compound, space group, theory, volume [Å³/atom]
tetragonal LiNi₃H₄, "I4/mmm, No. 139", DFT-r2SCAN, 6.2
orthorhombic Cs₂HfO₃, "Cmcm, No. 63", DFT-r2SCAN, 21.5
monoclinic KNaO, "C2/c, No. 15", DFT-PBE, 19.8
trigonal Dy₂GeI₂, "P3̄m1, No. 164", r²SCAN+rVV10, 32.2